Crystal & Case & Functional & Remark & Result \\
\hline
L12 Al3Zr(111) roughened by a half-monolayer strip of its own atoms between two straight steps & terraces ~15.0 Å wide, 174 Å² lateral cell & r²SCAN + Boltzmann transport & this method missed its lab check on pure metals & non-specularity 1 − p of electron scattering (0 if specular) 0.631; surface-scattering contribution to the resistivity–thickness product per surface, thick-film limit, averaged over current directions 11.08 μΩ cm nm; surface-induced resistivity increment times thickness, Δρs·d, per surface (thick film, step-parallel transport along [101̄]) 9.38 μΩ cm nm; Δρ⊥·t per surface in the large-thickness limit (current across the steps, along [12̄1]) 12.76 μΩ cm nm \\
bcc W(100) with one adsorbed W atom per cell & cell cross-section parallel to the surface: 161 Å² & r²SCAN + Boltzmann transport & this method missed its lab check; the bare face reconstructs in this cell & non-specularity 1 − p of electron scattering (0 if specular) 0.683; dρ/d(1/t) per surface in the thick-film limit 13.29 μΩ cm nm; diffuse electron scattering cross section per defect 41.1 Å²; Δ(ρt) relative to the clean surface, per defect per nm² 8.00 μΩ cm nm \\
Al-terminated CsCl-type RuAl(111) with a flat, clean surface & primitive surface cell & LAK + Boltzmann transport & the same calculation in r2SCAN missed its lab check on pure metals & non-specularity 1 − p of electron scattering (0 if specular) 0.637; dρ/d(1/t) per surface in the thick-film limit 7.49 μΩ cm nm; complement of the specularity parameter, 1 - p, before structural relaxation (0 for specular scattering) 0.620; resistivity size-effect coefficient per surface, Δρ × t, thick-film limit, diffuse limit (p = 0) 11.76 μΩ cm nm \\
Si-terminated C11b MoSi2(101) with a flat, clean surface & cut with its top layer 0.99 Å above the next (Mo) layer, primitive surface cell & PBEsol + Boltzmann transport & the same calculation in r2SCAN missed its lab check on pure metals & non-specularity 1 − p of electron scattering (0 if specular) 0.534; surface-scattering contribution to the resistivity–thickness product per surface, thick-film limit, averaged over current directions 55.68 μΩ cm nm; dρ/d(1/t) per surface in the thick-film limit, J ∥ [010] 3.61 μΩ cm nm; dρ/d(1/t) per surface in the thick-film limit, J ∥ [101̄] 108.45 μΩ cm nm; complement of the specularity parameter, 1 - p, before structural relaxation (0 for specular scattering) 0.535; resistivity size-effect coefficient per surface, Δρ × t, thick-film limit, diffuse limit (p = 0) 104.26 μΩ cm nm \\
clean NiAl(211) surface (CsCl-type structure) & primitive surface unit cell & PBEsol + Boltzmann transport & the same calculation in r2SCAN missed its lab check on pure metals & non-specularity 1 − p of electron scattering (0 if specular) 0.803; surface-scattering contribution to the resistivity–thickness product per surface, thick-film limit, averaged over current directions 11.46 μΩ cm nm; dρ/d(1/t) per surface in the thick-film limit, J ∥ [011̄] 9.07 μΩ cm nm; dρ/d(1/t) per surface in the thick-film limit, J ∥ [11̄1̄] 13.85 μΩ cm nm; complement of the specularity parameter, 1 - p, before structural relaxation (0 for specular scattering) 0.814; resistivity size-effect coefficient per surface, Δρ × t, thick-film limit, diffuse limit (p = 0) 14.28 μΩ cm nm \\
Al-terminated L12 Al3Sc(100) under a thin melt-quenched TiN layer & 43×10¹⁸ atoms/m² layer, arithmetic mean of 2 samples, lateral supercell area 134 Å² & r²SCAN + Boltzmann transport & this method missed its lab check on pure metals; a learned potential made the layer; so thin a layer can crystallize, which makes the result depend on the cell & non-specularity 1 − p of electron scattering (0 if specular) 0.816; dρ/d(1/t) per surface in the thick-film limit 21.87 μΩ cm nm \\
D022 Al3Hf(112) with one adsorbed Cl atom per cell & cell cross-section parallel to the surface: 116 Å² & PBEsol+SOC + Boltzmann transport & the same calculation in r2SCAN missed its lab check on pure metals & non-specularity 1 − p of electron scattering (0 if specular) 0.856; surface-scattering contribution to the resistivity–thickness product per surface, thick-film limit, averaged over current directions 22.89 μΩ cm nm; dρ/d(1/t) per surface in the thick-film limit, J ∥ [111̄] 27.55 μΩ cm nm; dρ/d(1/t) per surface in the thick-film limit, J ∥ [11̄0] 18.23 μΩ cm nm; diffuse electron scattering cross section per defect 16.0 Å²; Δ(ρt) relative to the clean surface, per defect per nm² 4.28 μΩ cm nm \\
hcp Ru(10-10) roughened by a two-layer-high mound of about one monolayer of its own atoms & cleavage plane chosen to leave the surface layer 0.78 Å above the adjacent layer, periodic surface cell of 92 Å² & r²SCAN + Boltzmann transport & this method missed its lab check & non-specularity 1 − p of electron scattering (0 if specular) 0.848; surface-scattering contribution to the resistivity–thickness product per surface, thick-film limit, averaged over current directions 5.74 μΩ cm nm; dρ/d(1/t) per surface in the thick-film limit, J ∥ [12̄10] 7.85 μΩ cm nm; dρ/d(1/t) per surface in the thick-film limit, J ∥ [0001] 3.63 μΩ cm nm \\